DFT results

Formula	Space group	Case	Functional	Remark	Formation energy from the elements [eV per atom]	measured
Pt4GaSn	P4/mmm	-	hybrid DFT (HSE06)	doubtful: it includes the strain energy of another functional's geometry	-0.56	-
LuB2C	Pbam	-	DFT (r2SCAN)	-	-0.66	-
plumbous iodide	P3m1	ultrathin sheet, number of layers: 1	rVV10	-	-0.90	-
In3GaSe4	Cm	sheet, 1 layer	r²SCAN+D3(BJ)	-	-0.60	-
MgCd3Zn2Se6	Cm	-	DFT (PBEsol)	-	-0.68	-
RuB	P-6m2	-	optPBE-vdW	-	-0.30	-
Magnéli phase Ti6O11	-	-	DFT (PBEsol)	doubtful	-3.10	formation enthalpy = -5248.1 kJ/mol (298 K)
W5Ag3	Immm	-	DFT (PBEsol)	-	0.60	-
PtAu	Cmmm	-	r²SCAN+SOC	-	0.04	-
Ba3TiAl2O9	P-3m1	-	DFT (r2SCAN)	-	-3.01	-
Pd3PtSe8	R-3	-	LDA+SOC	doubtful: it includes the strain energy of another functional's geometry	-0.29	-
NaLi3B4C4	P-6m2	-	PET-OMAD-S (machine-learned potential)	-	-0.26	-
Rb2CaSn2Se4	C2/m	-	SevenNet-0 (machine-learned potential)	-	-1.08	-
HfZrI4Cl2	C2	-	rev-vdW-DF2	-	-1.45	-
Zn4STe3	I-42m	-	hybrid DFT (HSE06)	-	-0.67	-
Ta3AlC	Cmcm	-	DFT (r2SCAN)	-	-0.53	-